Calculated properties

Crystal & Case & Theory & Remark & Result \\
\hline
amorphous Al$_{2}$O$_{3}$ with 7.2 OH groups/nm² & surface Al atom (bonded to 5 O, and to N of the adsorbate; 1.9 Å below the adsorbate-free surface's top heavy atom) beside intact adsorbed EtNH2, coverage 0.90 per nm² & PBEsol ΔSCF on r²SCAN+rVV10 geometries & one small patch, and a learned potential made the glass; the surface is metastable, as it has a lower form & core-level Al 2p3/2 binding-energy shift (relative to the substrate's own line) 0.48 eV \\
pristine AlN (10$\bar{1}$0) facet & Al atom (in C4H10AlO; bonded to O and C, and to 2 N of the surface) of reacted AlMe2(OiPr) (split into C4H10AlO (on Al and N) and CH3 (on Al)), coverage 0.59 per nm² & r²SCAN ΔSCF on r²SCAN+rVV10 geometries & not checked against measurements; other products may be lower & core-level Al 2p3/2 binding-energy shift (relative to Al bonded to O and 2 C in gaseous AlMe2(OiPr)) -0.50 eV; initial-state part of the Al 2p3/2 shift (relative to Al bonded to O and 2 C in gaseous AlMe2(OiPr)) 1.02 eV; final-state (screening) part of the Al 2p3/2 shift (relative to Al bonded to O and 2 C in gaseous AlMe2(OiPr)) -1.52 eV \\